Compound & System & Theory & Remark & Result \\
\hline
adsorbate-free Rh(111) surface & ordered monolayer of the phosphonic acid C11H25O3P (R-PO(OH)2 → RPO3H* + ½ H2, R = undecyl) & BEEF-vdW on rev-vdW-DF2 geometries & not checked against measurements; a small difference, which magnifies errors & reaction energy per added molecule (on going from 3.22 to 4.02 per nm², negative if favourable) -1.5 eV; reaction energy per added molecule (on going from 4.02 to 4.60 per nm², negative if favourable) -1.5 eV \\
adsorbate-free Pt(111) surface & ordered monolayer of the alcohol C4H10O (R-OH → RO* + ½ H2, R = butyl) & rev-vdW-DF2 & not checked against measurements; a small difference, which magnifies errors & reaction energy per added molecule (on going from 3.75 to 4.28 per nm², negative if favourable) 0.6 eV; reaction energy per added molecule (on going from 4.28 to 5.00 per nm², negative if favourable) -0.1 eV \\
adsorbate-free Ru(0001) surface & ordered monolayer of the alkyne C12H5F17 (R-C≡CH → RCC* + ½ H2, R = 1H,1H,2H,2H-perfluorodecyl) & rev-vdW-DF2 & not checked against measurements; a small difference, which magnifies errors & reaction energy per added molecule (on going from 2.27 to 2.65 per nm², negative if favourable) -3.9 eV; reaction energy per added molecule (on going from 2.65 to 3.17 per nm², negative if favourable) -3.1 eV \\
bare rutile TiO2(110) & ordered monolayer of the phosphonic acid C11H23O3P (R-PO(OH)2 → RPO3H* + H*, R = undec-10-enyl, H* on a surface anion) & r2SCAN+rVV10 on rev-vdW-DF2 geometries & not checked against measurements; sensitive to the slab's thickness; a small difference, which magnifies errors; at one density or more, protons moved, so the layer isn't quite the equation's product & reaction energy per added molecule (on going from 2.61 to 3.49 per nm², negative if favourable) -2.6 eV \\
unmodified NiAl (110) surface & ordered monolayer of the thiol C11H22S (R-SH → RS* + ½ H2, R = undec-10-enyl) & BEEF-vdW on rev-vdW-DF2 geometries & not checked against measurements; a small difference, which magnifies errors & reaction energy per added molecule (on going from 3.46 to 4.33 per nm², negative if favourable) -1.0 eV \\
H-capped Si(111) (every first-layer Si bearing a single H) & ordered monolayer of the alkene C8H3F5 (Si-H* + R-CH=CH2 → Si-CH2CH2R*, R = pentafluorophenyl) & BEEF-vdW on rev-vdW-DF2 geometries & not checked against measurements; a small difference, which magnifies errors & reaction energy per added molecule (on going from 2.61 to 3.13 per nm², negative if favourable) -1.7 eV; reaction energy per added molecule (on going from 3.13 to 3.91 per nm², negative if favourable) -2.1 eV \\
bare monoclinic ZrO2(001) & ordered monolayer of the sulfonic acid C4H10O3S (R-SO3H → RSO3* + H*, R = butyl, H* on a surface anion) & optB88-vdW on rev-vdW-DF2 geometries & not checked against measurements; the surface may rebuild to a lower form; a small difference, which magnifies errors; at one density or more, includes a rearrangement of the surface & reaction energy per added molecule (on going from 2.48 to 3.73 per nm², negative if favourable) -3.1 eV \\
unmodified AlN (10$\bar{1}$0) surface & ordered monolayer of the carboxylic acid C13H23F3O2 (R-COOH → RCOO* + H*, R = 12,12,12-trifluorododecyl, H* on a surface anion) & rev-vdW-DF2 & not checked against measurements; a small difference, which magnifies errors & reaction energy per added molecule (on going from 2.59 to 3.24 per nm², negative if favourable) -5.8 eV; reaction energy per added molecule (on going from 3.24 to 4.32 per nm², negative if favourable) -3.0 eV \\